## Ni$_{3}$Cu$_{2}$Ga [Cmmm, orthorhombic], +3% uniaxial strain along [001]
r2SCAN meta-GGA results
volume per atom: 11.2 Å3/atom

## MgLa3Ce3Sn [P-4m2]
DFT (PBEsol) results
volume per atom: 28.4 Å3/atom

## Cs$_{2}$Lu$_{2}$Bi$_{2}$S [I4/mmm, tetragonal], +2.4% uniaxial strain along [100]
PET-OMat-S (machine-learned potential) results
volume per atom: 39.2 Å3/atom

## Fr$_{9}$Bi$_{2}$Sb [Immm, orthorhombic]
PET-MAD-S 1.6 (machine-learned potential) results
remark: doubtful: it relaxed to a cell whose proportions differ from the given one's by over 8%
volume per atom: 59.5 Å3/atom

## hexagonal Laves phase YOs$_{2}$, +1.2% biaxial strain in the (0001) plane
r2SCAN meta-GGA results
volume per atom: 18.0 Å3/atom

## Li$_{2}$CdSiS$_{2}$Se$_{2}$ [Pc, monoclinic]
r2SCAN meta-GGA results
volume per atom: 22.1 Å3/atom

## Ti$_{2}$Fe [I4/mmm, tetragonal], +0.5% biaxial strain in the (110) plane
EAM (force field) results
remark: doubtful: it relaxed to a cell whose proportions differ from the given one's by over 8%
volume per atom: 15.2 Å3/atom

## Hg2Mn3Se4Te [Imm2]
r2SCAN meta-GGA results
volume per atom: 28.4 Å3/atom

## ordered Ta$_{0.5}$Nb$_{0.5}$C [C2/m, monoclinic]
DFT (PBEsol) results
volume per atom: 12.9 Å3/atom

## Ti$_{3}$Fe$_{2}$Pd [P4/mmm, tetragonal]
PET-OMat-S (machine-learned potential) results
volume per atom: 13.9 Å3/atom

## AuGaSSe [P3m1]
rev-vdW-DF2 results
volume per atom: 22.2 Å3/atom

## In2Al5P5Sb2 [R3m], -1.5% uniaxial strain along [11-20]
DFT (PBEsol) results
volume per atom: 24.0 Å3/atom